Simulation summary

Q: What does HSE03 give for elpasolite K2NaAlF6 (-1% biaxial strain in the (111) plane)?
A: The calculated band gap Eg is 9.19 eV.

Task: estimate the r2SCAN+rVV10 result for monoclinic Sn2GeSiO8 in Pm, #6 (+1% biaxial strain in the (001) plane).
Answer: calculated band gap Eg 1.68 eV

Q: What does r2SCAN meta-GGA give for LaScSi2O7 in C2?
A: The calculated band gap Eg is 5.22 eV.

Q: What does r2SCAN meta-GGA give for Al4NPAs2 in R3m?
A: The calculated band gap Eg is 0.21 eV.

Q: What does revPBE give for monoclinic Co2GeSi in P2_1, #4?
A: The calculated band gap Eg is 0.00 eV.

Q: What does HSE06@PBE give for tetragonal hafnium zirconium oxide HfZrO4 in P-4m2, #115 (+2% biaxial strain in the (001) plane)?
A: The calculated band gap Eg is 5.89 eV.

Q: What does DFT (PBE) give for tetragonal lutetium bismuth aluminum oxide LuBiAl2O6 in P4/mmm, #123?
A: The calculated band gap Eg is 2.79 eV.

Task: estimate the DFT (PBEsol) result for trigonal barium titanium niobium selenide Ba2TiNbSe6 in P-3m1, #164 (on the lattice of Ba2TiNbS6).
Answer: calculated band gap Eg 0.00 eV